First-principles data

Crystal & Symmetry & Case & Method & Remark & Electron affinity [eV] & observed \\
\hline
CuYCaTe3 & No. 11 & (010) surface, 4.2 Å thin film & r²SCAN & - & 3.39 & - \\
Rb2NiSb2 & Cmcm & (100) surface, 11.0 Å film & HISS+SOC & - & 3.21 & - \\
half-Heusler NiZrGe & No. 216 & (110) surface, 4.1 Å thin film & vdW-DF & - & 3.44 & - \\
In3P2As & No. 9 & (010) surface, 6.3 Å thin film & r²SCAN & - & 4.45 & - \\
Cd2OSe & No. 36 & (100) surface, 9.3 Å thin film & LDA & - & 4.91 & - \\
monoclinic Lu2O3 & C2/m & (100) surface, 11.2 Å film & r2SCAN+D3(BJ)-ATM & - & 1.65 & Lu2O3 (Ia-3): electron affinity = 2 eV \\
MgTe & Pmmn & (010) surface, 14.0 Å film & SCAN+rVV10 & - & 3.10 & - \\
PbSnSSe & Cm & (010) surface, 10.6 Å film & HSE06 & - & 3.86 & - \\
ScSeS & No. 12 & (001) surface, 15.1 Å thin film & WC & - & 4.44 & - \\
NaBi3O4Br2 & Amm2 & (110) surface, 3.9 Å film & N12 & - & 2.78 & - \\
TaCuRb2Se4 & No. 70 & (010) surface, 13.8 Å thin film & HSE06 & - & 2.58 & - \\
ordered Si0.5Ge0.25Sn0.25 & No. 40 & (100) surface, d_slab = 6.0 Å, hydrogen termination & GGA-PBEsol & - & 3.52 & - \\
LiRbTeCl6 & No. 149 & (11-20) surface, 6.6 Å thin film & HSE06 & - & 4.53 & - \\
ZrTeS4 & No. 10 & nanosheet, 4-layer slab & optB86b-vdW & - & 4.96 & - \\
Cd3S2Te & No. 43 & (010) surface, 6.4 Å thin film & HISS+SOC & - & 3.59 & - \\
TiInAgS3 & No. 63 & (010) surface, 22.7 Å thin film & HSE06 & - & 4.08 & - \\
InCuMg2S4 & No. 121 & (100) surface, 8.4 Å thin film & HSE06 & - & 3.46 & - \\
Zr2N2O & No. 139 & (100) surface, 6.0 Å thin film & r2SCAN+rVV10 & - & 2.11 & - \\
AlSiCN & No. 156 & (11-20) surface, 6.2 Å thin film & HSE06 & - & 2.63 & - \\
InSiO3 & No. 162 & (11-20) surface, 4.8 Å thin film & r2SCAN+D4 & - & 4.46 & - \\
ordered Sn0.5Ge0.25Si0.25 & No. 11 & (001) surface, d_slab = 14.0 Å, hydrogen termination & HSE12s & - & 3.81 & - \\
YbKS2 & - & (11-20) slab, ca. 8 Å thick, outermost potassium exchanged for cesium & GGA-PBEsol & 4f levels left out & 1.88 & - \\
SrCu2SiS4 & I-42m & (100) surface, 15.3 Å film & LDA & - & 3.32 & - \\
MgCd2Se3 & P-3m1 & (10-10) surface, 13.7 Å film & r²SCAN & - & 5.15 & - \\